Calculated properties

Formula & Space group & System & Theory & Pair binding energy for (N_{O}–Ta_{Hf})^{+3} formed from N_{O}^{+2} + Ta_{Hf}^{+1} (positive if bound) [eV] & Pair binding energy for (N_{O}–Ta_{Hf})^{0} formed from N_{O}^{-1} + Ta_{Hf}^{+1} (positive if bound) [eV] & Pair binding energy for (N_{O}–Ta_{Hf})^{-1} formed from N_{O}^{-1} + Ta_{Hf}^{0} (positive if bound) [eV] & Pair binding energy for (N_{O}–Ta_{Hf})^{-2} formed from N_{O}^{-1} + Ta_{Hf}^{-1} (positive if bound) [eV] \\
\hline
monoclinic hafnium dioxide & #14 & N_{O}–Ta_{Hf} center & PBE0 & -0.31 & 0.61 & 0.13 & -0.21 \\